CaZrSiGeO7 (P1), -1.6% (001) biaxial strain; HSE06+BSE; E_b^exc of the direct-exciton ground state: 1.003 eV; first bright exciton energy E_X: 5.555 eV; index of refraction at 589 nm (excitons included): 1.916
InNbF8 (Amm2); G0W0+BSE; E_b^exc of the direct-exciton ground state: 1.589 eV; first bright exciton energy E_X: 5.998 eV; onset of the high-absorption region (α ≥ 10/μm): 6.014 eV; reflectivity at 589 nm: 5.666 %; refractive index n (λ = 589 nm): 1.625
LaAlWO6 (P312); G0W0+BSE (remark: doubtful); E_b^exc of the direct-exciton ground state: 0.819 eV; first bright exciton energy E_X: 4.267 eV; index of refraction at 589 nm (excitons included): 2.145
Cd2Ti2SnO8 (C2/m); HSE06+BSE; E_b^exc of the direct-exciton ground state: 0.976 eV; first bright exciton energy E_X: 3.699 eV; index of refraction at 589 nm (excitons included): 2.205